First-principles data

GeN₂OSi (space group Cm), -0.75% (100) biaxial strain
functional: GGA-PBEsol
unit-cell edge length a: 10.20 angstrom
lattice constant b: 2.961 angstrom
length of lattice vector c: 4.744 angstrom
density ρ: 3.773 g/cm^3
mean nearest-neighbor separation: 1.702 angstrom
shortest Ge–X distance (X in the first shell): 1.767 angstrom